Computed values

Compound	Symmetry	Case	Functional	Remark	Result
Pt2Ag3	I4/mmm	-	r2SCAN	-	lattice constant a 2.799 Å; lattice constant c 20.83 Å; density 14.53 g/cm³; mean distance to the nearest neighbour 2.799 Å; shortest distance between two atoms 2.799 Å
Co6Al5Ge	Cmmm	-	r2SCAN	-	lattice constant a 4.008 Å; lattice constant b 12.03 Å; lattice constant c 5.670 Å
Sc$_4$SiAsS$_2$	P2/m, no. 10	tin substituting for arsenic (SnAs), 1 out of 4	r2SCAN	-	lattice constant a 6.574 Å; lattice constant b 3.792 Å; lattice constant c 6.634 Å; mean distance from the doped site to its 6 nearest neighbours 2.791 Å; change in volume per atom 1.515 %
CaNiO	P4$_2$/mmc, no. 131	-	PBEsol	-	lattice constant a 3.590 Å; lattice constant c 6.553 Å; density 4.514 g/cm³; mean distance to the nearest neighbour 2.007 Å; mean distance from Ni to its 2 nearest neighbours 1.795 Å
Mg$_6$ZrO$_8$	Fm-3m, no. 225	phosphorus substituting for oxygen (PO) (5-fold site), 1 out of 32	HSE06	-	lattice constant a 8.645 Å; mean distance from the doped site to its 5 nearest neighbours 2.472 Å; change in volume per atom 2.515 %
Co4Si5	P21/m	-	r2SCAN	-	lattice constant a 5.532 Å; lattice constant b 3.377 Å; lattice constant c 11.61 Å
BaIn$_2$Sb	P4mm, no. 99	germanium substituting for indium (GeIn), 1 out of 16	r2SCAN	-	lattice constant a 4.592 Å; lattice constant c 6.398 Å; mean distance from the doped site to its 6 nearest neighbours 3.108 Å; change in volume per atom -0.787 %
La$_2$RuNi$_3$Si$_4$	P-4m2, no. 115	iron substituting for ruthenium (FeRu), 1 out of 4	r2SCAN	-	lattice constant a 4.060 Å; lattice constant c 9.875 Å; mean distance from the doped site to its 4 nearest neighbours 2.317 Å; change in volume per atom -0.631 %
CoPt$_3$Ni$_2$Si$_6$	P4mm, no. 99	-	r2SCAN	-	lattice constant a 3.291 Å; lattice constant c 14.44 Å
Ag$_2$CuAsS$_4$	I-4, no. 82	-	r2SCAN	-	lattice constant a 5.696 Å; lattice constant c 10.34 Å
ordered ScSe$_{0.5}$S$_{0.5}$	P6$_3$/mmc, no. 194	chlorine substituting for selenium (ClSe), 1 out of 8	r2SCAN	-	lattice constant a 3.720 Å; lattice constant c 12.61 Å; mean distance from the doped site to its 6 nearest neighbours 2.867 Å; change in volume per atom -0.122 %
ordered Ba$_{0.5}$Ca$_{0.5}$As	P-6m2, no. 187	silicon substituting for arsenic (SiAs), 1 out of 16	r2SCAN	-	lattice constant a 4.776 Å; lattice constant c 6.426 Å; mean distance from the doped site to its nearest neighbour 2.400 Å; change in volume per atom 0.356 %
CaBi$_2$O$_6$	P-31m, no. 162	-	HSE06	-	lattice constant a 5.513 Å; lattice constant c 5.045 Å; density 6.927 g/cm³; mean distance to the nearest neighbour 2.134 Å; mean distance from Bi to its 6 nearest neighbours 2.097 Å
Sr$_3$Ga$_3$Al$_2$	P2$_1$/m, no. 11	-	r2SCAN	-	lattice constant a 4.655 Å; lattice constant b 15.54 Å; lattice constant c 6.145 Å
Hf$_5$NbRu$_6$	Immm, no. 71	-	r2SCAN	-	lattice constant a 4.553 Å; lattice constant b 6.430 Å; lattice constant c 13.65 Å; density 13.23 g/cm³; mean distance to the nearest neighbour 2.770 Å; shortest distance between two atoms 2.764 Å
TiRuP	P31m	Te substituting for P (next to 6 Ru and 3 Ti), 1 in 9	r2SCAN	-	lattice constant a 6.239 Å; lattice constant c 3.767 Å; mean distance from the doped site to its 9 nearest neighbours 2.636 Å; change in volume per atom 3.354 %
InAl4P2As3	I-4m2	Ti substituting for In, 1 in 5	r2SCAN	-	lattice constant a 3.989 Å; lattice constant c 28.63 Å; mean distance from the doped site to its 4 nearest neighbours 2.506 Å; change in volume per atom -0.540 %
L12 TiPt$_3$	Pm-3m, no. 221	lithium substituting for titanium (LiTi), 1 out of 8	r2SCAN	-	lattice constant a 3.911 Å; mean distance from the doped site to its 12 nearest neighbours 2.782 Å; change in volume per atom -0.791 %
shcherbinaite (vanadium pentoxide)	-	rhenium substituting for vanadium (Re$_{\mathrm{V}}$), 1 out of 8	r2SCAN	-	lattice constant a 3.606 Å; change in volume per atom -1.202 %
Al2PAs	R-3m	Sb substituting for As, 12.5% Sb	r2SCAN	-	lattice constant a 3.642 Å; lattice constant c 36.45 Å; mean distance from the doped site to its 6 nearest neighbours 2.788 Å; change in volume per atom 1.962 %
Rb2Cu2TiS4	P42/mcm	Hf substituting for Ti, 1 in 4	r2SCAN	-	lattice constant a 5.620 Å; lattice constant c 13.32 Å; mean distance from the doped site to its 4 nearest neighbours 2.375 Å; change in volume per atom 1.290 %
FeRh$_2$S$_4$	I4$_1$/amd, no. 141	indium substituting for iron (InFe), 1 out of 4	PBEsol	doubtful	lattice constant a 6.893 Å; lattice constant c 9.784 Å; mean distance from the doped site to its 4 nearest neighbours 2.461 Å; change in volume per atom 8.217 %
Zr$_2$Zn$_3$	Cmcm, no. 63	-	r2SCAN	-	lattice constant a 3.286 Å; lattice constant b 25.70 Å; lattice constant c 4.211 Å; density 7.072 g/cm³; mean distance to the nearest neighbour 2.638 Å; shortest distance between two atoms 2.431 Å
tetragonal perovskite SrNbO$_3$	I4/mcm, no. 140	-	r2SCAN	-	lattice constant a 5.683 Å; lattice constant c 8.109 Å; density 5.795 g/cm³; mean distance to the nearest neighbour 2.158 Å; shortest distance between two atoms 2.024 Å
IrNi$_5$	Amm2, no. 38	-	r2SCAN	-	lattice constant a 4.106 Å; lattice constant b 2.554 Å; lattice constant c 12.99 Å
WSeTe	C2/m, no. 12	-	r2SCAN+D3(BJ)	-	lattice constant a 14.97 Å; lattice constant b 3.356 Å; lattice constant c 6.235 Å; density 9.100 g/cm³; mean distance to the nearest neighbour 2.612 Å; β of the conventional cell 114.6 °
titanium trialuminide	I4/mmm, no. 139	tantalum substituting for aluminum (TaAl) (site 5 of 5), x_Ta = 8.33%	r2SCAN	-	lattice constant a 3.884 Å; lattice constant c 33.52 Å; mean distance from the doped site to its 12 nearest neighbours 2.831 Å; change in volume per atom 1.390 %
YPdBC	P4/nmm, no. 129	-	r2SCAN	-	lattice constant a 3.739 Å; lattice constant c 7.769 Å; density 6.672 g/cm³; mean distance to the nearest neighbour 1.896 Å; shortest distance between two atoms 1.467 Å
MnSb$_2$S$_4$	P-1, no. 2	-	r2SCAN+rVV10	not the ground state	lattice constant a 3.800 Å; lattice constant b 6.568 Å; lattice constant c 13.93 Å
Nb$_{14}$WPt	Cmmm, no. 65	molybdenum substituting for niobium (MoNb) (site 3 of 6), 1 out of 28	r2SCAN	-	lattice constant a 6.529 Å; lattice constant b 9.338 Å; lattice constant c 9.193 Å; mean distance from the doped site to its 8 nearest neighbours 2.815 Å; change in volume per atom -0.462 %
TiMo$_2$	Fd-3m, no. 227	manganese substituting for molybdenum (MnMo), 1 out of 16	r2SCAN	-	lattice constant a 7.344 Å; mean distance from the doped site to its 6 nearest neighbours 2.523 Å; change in volume per atom -1.581 %
TiPdGe	P-62m	Pb substituting for Pd, 1 in 9	r2SCAN	-	lattice constant a 6.706 Å; lattice constant c 3.724 Å; mean distance from the doped site to its 4 nearest neighbours 2.821 Å; change in volume per atom 2.859 %